DFT results

orthorhombic Al5O6(BO3) (No. 36) by r2SCAN meta-GGA → computed direct band gap 5.67 eV
tetragonal calcium aluminum oxide Ca3Al2O6 (No. 139) by r2SCAN+rVV10 → E_form -3.31 eV atom⁻¹ [measured: Ca3Al2O6 (Pa-3): formation enthalpy -3561 kJ/mol (298 K)]
InSn2I5 (I4/mcm) by r2SCAN+rVV10 → computed Eg 1.45 eV
1T-TiTe2 (No. 164) by G0W0@r2SCAN → excited-electron lifetime at 2 eV from one-shot GW 3.1 fs, G0W0 electron inelastic mean free path at 2 eV 0.8 nm, G0W0 electron inelastic mean free path at 5 eV 1.73 nm, quasihole lifetime at 2 eV from one-shot GW 7.0 fs, hole IMFP at 2 eV (G0W0) 3.0 nm